Computed values

HSE06 predicts that ScIrO3 (R-3, no. 148) has a calculated bandgap energy of 3.35 eV.
r2SCAN gives PbIn32Sn8S31 (R3, no. 146) a calculated bandgap energy of 1.06 eV.
HSE06 predicts that TiGeO4 (I41md, no. 109) has a calculated bandgap energy of 3.20 eV.
r2SCAN predicts that Al8CON6 (Pmn21, no. 31) has a calculated bandgap energy of 4.28 eV.
HSE06 predicts that CdIn4Sb4Se (R3m, no. 160) has a calculated bandgap energy of 0.32 eV.
HSE06 predicts that Zn2As2O7 (P-3, no. 147) has a calculated bandgap energy of 2.48 eV.
HSE06 predicts that HgScO2 (P2/m, no. 10) has a calculated bandgap energy of 2.90 eV.
HSE06 predicts that ordered Ba0.5Sr0.5Be2N2 (P4/nbm, no. 125) has a calculated bandgap energy of 2.66 eV.
HSE06 gives K2NaVSe4 (Fddd, no. 70) a calculated bandgap energy of 2.15 eV.
r2SCANh gives KY2PS2 (P-3m1, no. 164) a calculated bandgap energy of 1.66 eV.
HSEsol gives Cu3ZnInSnO6 (C2, no. 5) a calculated bandgap energy of 1.93 eV.
r2SCANh predicts that La6Ge2RuS14 (P3, no. 143) has a calculated bandgap energy of 2.17 eV.
r2SCAN+rVV10 predicts that CsNaMoO4 (F-43m, no. 216) has a calculated bandgap energy of 4.70 eV.
r2SCAN gives ordered Hg0.25Cd0.5Zn0.25O (P3m1, no. 156) a calculated bandgap energy of 0.00 eV.
HSE06 gives Li2BeO2 (Ibam, no. 72) a calculated bandgap energy of 7.53 eV.
HSE06 gives orthorhombic ZnSnN2 (Pna21) a calculated bandgap energy of 1.34 eV.